crystal, space group, method, result
monoclinic Cs3Y2ScS6, #12, r2SCAN+rVV10, 5p-projected electron count per Cs site in the occupied bands 5.9; occupied Cs 5p band centre relative to the VBM -8.13 eV; 4d-projected electron count per Y site in the occupied bands 1.7; 3d-projected electron count per Sc site in the occupied bands 1.5; 3p-projected electron count per S site in the occupied bands 5.0; occupied S 3p band centre relative to the VBM -1.48 eV
BaAu2GeTe2Se2, C2, r2SCAN+rVV10, formation energy relative to the convex hull 83 meV atom⁻¹; E_coh 3.70 eV per atom; calculated density 6.99 g/cm³; energy of formation including the spin-orbit interaction -0.645 eV per atom
triclinic YO2, #2, r2SCAN, electron DOS effective mass 4.4 m0; effective density of states for electrons at room temperature 2.3e+20 cm^-3; energy offset of the next same-spin conduction band 4.25 eV; separation between Ec↑ and Ec↓ 4.21 eV; mh 3.1 m0; valence-band density-of-states effective mass 2.1 m0
Sc2Ti4Sn3N3, C2/c, r2SCAN, 3d-projected electron count per Sc site in the occupied bands 1.8; occupied Sc 3d band center relative to the Fermi level -2.99 eV; 3d-projected electron count per Ti site in the occupied bands 2.8; occupied Ti 3d band center relative to the Fermi level -2.60 eV; 5s-projected electron count per Sn site in the occupied bands 1.4; occupied Sn 5s band center relative to the Fermi level -7.91 eV
orthorhombic RbNa2I3, #71, r2SCAN+rVV10, 4p-projected electron count per Rb site in the occupied bands 6.0; occupied Rb 4p band centre relative to the VBM -9.93 eV; 5p-projected electron count per I site in the occupied bands 5.7; occupied I 5p band centre relative to the VBM -1.00 eV
YVS3, Pnma, r2SCAN, magnetic moment per atom 0.40 μ_B/atom
monoclinic Ti2Pd3Sb, #12, r2SCAN, cell volume per atom 16.3 Å³ per atom
tetragonal YAu2ZnAl, #119, r2SCAN, spectral reflectance R(λ) at 450 nm 50 %; spectral reflectance R(λ) at 550 nm 50 %; spectral reflectance R(λ) at 633 nm 69 %; spectral reflectance R(λ) at 650 nm 74 %